* Ga₂Ge₂O₇ (C2/m, #12): HSE06+BSE RI at 589 nm (incl. excitons) 1.971